We ran r2SCAN+rVV10 with HSE06 band edges on GdTaO₄ (001) [P2/c] on top of AlPO₄ (101̄0) [P3₁21] (remark: 4f levels left out) and found that its valence offset (film less substrate) is 4.12 eV and its conduction offset (film less substrate) is 1.88 eV.

When BeCu on top of In₂AsP (001) is calculated with r²SCAN, the interface energy is 1.23 J/m².

When Hf on top of F-terminated diamond (111) is calculated with r²SCAN, the interface energy is -3.84 J/m².

We ran r2SCAN+rVV10 with HSE06 band edges on Mo (110) on BaO (001) and found that its electron barrier is 0.59 eV.

We ran r2SCAN+rVV10 with HSE06 band edges on TiAl (110) [P4/mmm]/LaSeF (101̄0) [P6₃/mmc] (remark: this method failed a lab check: a barrier's change between two metals on one substrate) and found that its electron barrier is 0.60 eV and its hole barrier is 1.85 eV.

We ran r²SCAN on VGe₂ on top of InGaP₂ (001) and found that its interface energy is 0.97 J/m².

When Si/Si0.8125Ge0.1875 on Si0.8125Ge0.1875(001) is calculated with HSE06 + spin-orbit coupling, the electron barrier from the first layer into the second is 0.146 eV, the hole barrier from the first layer into the second is -0.107 eV, the computed first layer's gap is 1.001 eV and the computed second layer's gap is 1.040 eV.

We ran HSE06 + spin-orbit coupling on Al₀.₃₁₂₅Ga₀.₆₈₇₅As₀.₂₅Sb₀.₇₅/InₓGa₁₋ₓAs (x = 0.9375), coherently strained to (110)-oriented In₀.₉₃₇₅Ga₀.₀₆₂₅As and found that its hole barrier from the first layer into the second is 0.390 eV and its computed second layer's gap is 0.316 eV.